Calculated properties

Al3PSb2 (Cm, #8) / PBE / average volume per atom: 26.7 Å³ per atom
VTi2HfO8 (Cmmm, #65), neutral titanium vacancy defect, 24-atom cell / PBEsol / total spin magnetic moment of the cell: 0.001 Bohr magnetons / maximum atom-resolved spin moment: 0.000 Bohr magnetons